First-principles data

Crystal; Symmetry; Case; Method; Calculated minimum direct energy gap [eV]
YNaSSe; Cmm2; on the lattice of YAgSSe; DD-r²SCANH; 3.436
rubidium hexafluoroplatinate(IV) (Rb2PtF6); #225; -; DFT (LDA); 2.786
Mg2O8P2Sr; #148; -; B3LYP; 7.806
Cd2Te3Zn; #156; (0001) plane strained biaxially by +1%; AM05; 0.693
Br4InRb2Tl; #10; -; DFT-PBEsol; 2.573
Sr2Ag2SeTeF2; P4mm; -; DFT-HSE06; 1.908
Cs3KRb2Au3F3; Cm; -; DFT-HSE06; 1.676
CaIn2SnO6; R3; at 6 GPa; r²SCAN+SOC; 2.721